Simulation summary

interstitial C at the (10 -6 -4 1)/(8 -6 -2 -9) asymmetric grain boundary (70°) of hcp Ru, site ranked 89 of 94 from the most stable by a learned potential, 0.99 solute atoms per nm²; PBEsol + Landauer transport (remark: the same calculation in r2SCAN missed its lab check on pure metals' clean boundaries); specific resistance added to the clean boundary's: 0.085 fΩ m²; specific resistance: 0.848 fΩ m²; mean electron reflection probability (incident from the (10 -6 -4 1) grain): 54.3 %; mean electron reflection probability (incident from the (8 -6 -2 -9) grain): 59.9 %; Landauer conductance per area: 0.6737 ×10¹⁵ S/m²
Σ3 (111)[1-10] symmetric tilt grain boundary of CsCl-structured NiAl with F in interstitial sites, 3.52 solute atoms per nm²; LAK + Landauer transport (remark: the same calculation in r2SCAN missed its lab check on pure metals' clean boundaries; the solute changed the boundary's structure; may not be converged); specific resistance added to the clean boundary's: 0.597 fΩ m²; specific resistance: 1.31 fΩ m²; mean electron reflection probability: 58.6 %; Landauer conductance per area: 0.4460 ×10¹⁵ S/m²
Si substituting for Ru at the Σ3 (111)[1-10] symmetric tilt grain boundary in CsCl-type RuAl, 1.62 solute atoms per nm²; r2SCAN + Landauer transport (remark: this method missed its lab check on pure metals' clean boundaries; may not be converged); specific resistance added to the clean boundary's: 0.43 fΩ m²; specific resistance: 1.93 fΩ m²; mean electron reflection probability: 72.8 %; Landauer conductance per area: 0.3774 ×10¹⁵ S/m²
interstitial C at the asymmetric 52.2° grain boundary (3 -4 0)/(2 -11 10) (Σ75) in fcc Ir, site ranked 1 of 160 from the most stable by a learned potential, 0.9 solute atoms per nm²; LAK + Landauer transport (remark: the same calculation in r2SCAN missed its lab check on pure metals' clean boundaries); specific resistance added to the clean boundary's: 0.024 fΩ m²; specific resistance: 0.639 fΩ m²; mean electron reflection probability (incident from the (3 -4 0) grain): 56.4 %; mean electron reflection probability (incident from the (2 -11 10) grain): 55.6 %; Landauer conductance per area: 0.8756 ×10¹⁵ S/m²
W segregated at the fcc Rh Σ5 (210)[001] symmetric tilt GB, substituting for Rh, 6.19 solute atoms per nm²; PBEsol + Landauer transport (remark: the same calculation in r2SCAN missed its lab check on pure metals' clean boundaries; may not be converged); specific resistance added to the clean boundary's: 0.447 fΩ m²; specific resistance: 0.765 fΩ m²; mean electron reflection probability: 64.2 %; Landauer conductance per area: 0.8389 ×10¹⁵ S/m²
O in the Σ11 (113) symmetric grain boundary with a [1-10] tilt axis in bcc Mo, interstitial, 1.01 solute atoms per nm²; LAK + Landauer transport (remark: the same calculation in r2SCAN missed its lab check on pure metals' clean boundaries; may not be converged); specific resistance added to the clean boundary's: 0.087 fΩ m²; specific resistance: 0.997 fΩ m²; mean electron reflection probability: 53.9 %; Landauer conductance per area: 0.5412 ×10¹⁵ S/m²
Cu substituting for Al at the asymmetric 31° grain boundary (-5 -3 4)/(-3 2 1) in θ-CuAl2, lowest arrangement found, 3.63 antisite atoms per nm²; LAK + Landauer transport (remark: the same calculation in r2SCAN missed its lab check on pure metals' clean boundaries; includes any change in the boundary's own structure); specific resistance added to the clean boundary's: 0.129 fΩ m²
interstitial C at the Σ27 35.4° asymmetric GB (1 -4 1)/(-11 -4 5) in fcc Cu, site ranked 59 of 65 from the most stable by a learned potential, 1.23 solute atoms per nm²; r2SCAN + Landauer transport (remark: this method missed its lab check on pure metals' clean boundaries); specific resistance added to the clean boundary's: 0.152 fΩ m²; specific resistance: 0.319 fΩ m²; mean electron reflection probability: 26.5 %; Landauer conductance per area: 0.8313 ×10¹⁵ S/m²
Si substituting for Ti at the (101) twin boundary in C54 TiSi2, 2.49 solute atoms per nm², with a the shortest axis and c the longest; r2SCAN + Landauer transport (remark: this method missed its lab check on pure metals' clean boundaries; may not be converged); specific resistance added to the clean boundary's: 0.348 fΩ m²; specific resistance: 1.33 fΩ m²; mean electron reflection probability: 46.1 %; Landauer conductance per area: 0.3468 ×10¹⁵ S/m²
interstitial F at the Σ11 (113)[1-10] symmetric tilt grain boundary in fluorite CoSi2, 1.07 solute atoms per nm²; PBEsol + Landauer transport (remark: the same calculation in r2SCAN missed its lab check on pure metals' clean boundaries; may not be converged); specific resistance added to the clean boundary's: -0.16 fΩ m²; specific resistance: 1.71 fΩ m²; mean electron reflection probability: 58.1 %; Landauer conductance per area: 0.3392 ×10¹⁵ S/m²
Mg_Mo at the (112)[1-10] STGB in C11b MoSi<sub>2</sub>, 4.89 solute atoms per nm²; r2SCAN + Landauer transport (remark: this method missed its lab check on pure metals' clean boundaries; may not be converged; sensitive to the cell, as the crystal has few channels); specific resistance added to the clean boundary's: -6.1 fΩ m²; specific resistance: 8.73 fΩ m²; mean electron reflection probability: 53.2 %; Landauer conductance per area: 0.06094 ×10¹⁵ S/m²
asymmetric 104° (2 -3 5)/(-1 0 -1) GB in MnP-type NiSi with interstitial C, site ranked 47 of 147 from the most stable by a learned potential, 0.79 solute atoms per nm²; r2SCAN + Landauer transport (remark: this method missed its lab check on pure metals' clean boundaries; the solute changed the boundary's structure; may depend on the cell's size; may not be converged); specific resistance added to the clean boundary's: 0.050 fΩ m²; specific resistance: 1.99 fΩ m²; mean electron reflection probability (incident from the (2 -3 5) grain): 52.6 %; mean electron reflection probability (incident from the (-1 0 -1) grain): 56.1 %; Landauer conductance per area: 0.2738 ×10¹⁵ S/m²
interstitial-O-containing asymmetric Σ27 GB in bcc W, planes (1 -4 1)/(-11 -4 5), misorientation angle 35.4°, site ranked 1 of 88 from the most stable by a learned potential, 0.78 solute atoms per nm²; PBEsol + Landauer transport (remark: the same calculation in r2SCAN missed its lab check on pure metals' clean boundaries); specific resistance added to the clean boundary's: 0.072 fΩ m²; specific resistance: 1.44 fΩ m²; mean electron reflection probability (incident from the (1 -4 1) grain): 57.8 %; mean electron reflection probability (incident from the (-11 -4 5) grain): 57.0 %; Landauer conductance per area: 0.3996 ×10¹⁵ S/m²